Task: estimate the r2SCAN meta-GGA result for a neutral vacancy on the Rh sublattice (VRh) (10-fold site) in Rh$_5$In$_7$ (I4mm, no. 107) (supercell of 36 atoms).
Answer: average displacement of first-nearest-neighbor atoms away from the defect site 0.012 Å and largest atomic shift in the host crystal 0.128 Å

Q: What does r2SCAN meta-GGA give for neutral antisite Zn on the Mg sublattice (ZnMg) in MgZnHfO$_4$ (Imma, no. 74) (supercell of 28 atoms)?
A: The average displacement of first-nearest-neighbor atoms away from the defect site is 0.030 Å and the largest atomic shift in the host crystal is 0.063 Å.

Q: What does r2SCAN meta-GGA give for neutral antisite P on the Al sublattice (PAl) in Ti$_6$Al$_2$P (P$\bar{6}$2m, no. 189) (supercell of 54 atoms)?
A: The average displacement of first-nearest-neighbor atoms away from the defect site is -0.095 Å and the largest atomic shift in the host crystal is 0.169 Å.

Q: What does r2SCAN meta-GGA give for a neutral As-on-Be antisite in SrBeAsH (P4/nmm) (32-atom cell)?
A: The average displacement of first-nearest-neighbor atoms away from the defect site is 0.218 Å and the largest atomic shift in the host crystal is 0.236 Å.

Q: What does r2SCAN meta-GGA give for a neutral vacancy on the N sublattice (VN) (next to 3 Nb and 3 Ta) in Ta$_2$NbN$_3$ (P6$_3$/mmc, no. 194) (supercell of 48 atoms)?
A: The average displacement of first-nearest-neighbor atoms away from the defect site is 0.051 Å and the largest atomic shift in the host crystal is 0.062 Å.

Q: What does r2SCAN meta-GGA give for a neutral vacancy on the La sublattice (VLa) (next to 5 Ge and 2 Pd) in La$_3$PdGe$_3$ (Imm2, no. 44) (supercell of 35 atoms)?
A: The average displacement of first-nearest-neighbor atoms away from the defect site is 0.031 Å and the largest atomic shift in the host crystal is 0.151 Å.

Q: What does r2SCAN meta-GGA give for a neutral Ba vacancy (site 2 of 2) in KBa2TlI6 (R3) (30-atom cell)?
A: The average displacement of first-nearest-neighbor atoms away from the defect site is 0.171 Å and the largest atomic shift in the host crystal is 0.707 Å.

Q: What does r2SCAN meta-GGA give for a neutral vacancy on the Sc sublattice (VSc) (next to 12 Ni and 4 Sc) in Sc$_3$Ni$_8$In (P3m1, no. 156) (supercell of 36 atoms)?
A: The average displacement of first-nearest-neighbor atoms away from the defect site is -0.040 Å and the largest atomic shift in the host crystal is 0.381 Å.